a substitutional fluorine impurity (F_O) in amorphous In-Ga-Zn-O of composition In:Ga:Zn = 5:1:3 was studied in HSE06 (remark: a learned potential made the glass; not checked against measurements; the sites that gave a value needn't be typical; some of the neutral vacancies are shallow in r2SCAN, and may ionise in a larger cell), where its standard deviation over sites of the Fermi level, counted upwards from the conduction band minimum, at which the ion takes two electrons and parts into a neutral O vacancy and a distant ion (charge +1) equals 0.27 eV.
F on O's site in amorphous In-Ga-Zn oxide (In:Ga:Zn = 2:1:3) was studied in HSE06 (relaxed in HSE06) (remark: a learned potential made the glass; not checked against measurements; some of the neutral vacancies are shallow in r2SCAN, and may ionise in a larger cell), where its standard deviation over sites of the Fermi level, counted upwards from the conduction band minimum, at which the ion takes two electrons and parts into a neutral O vacancy and a distant ion (charge +1) equals 0.31 eV.
Cl on O's site in amorphous In-Ga-Zn oxide (In:Ga:Zn = 1:1:4) was studied in HSE06 (relaxed in HSE06) (remark: a learned potential made the glass; not checked against measurements; the sites that gave a value needn't be typical), where its standard deviation over sites of the Fermi level, counted upwards from the conduction band minimum, at which the ion takes two electrons and parts into a neutral O vacancy and a distant ion (charge +1) equals 0.19 eV.